Computed values

| crystal | space group | case | functional | outward displacement of the outermost Al atoms relative to the slab centre [Å] |
|---|---|---|---|---|
| BaAl$_2$Ge$_2$ | No. 139 | (103) face, Al-terminated, with Ge beneath | DFT-r2SCAN | -0.14 |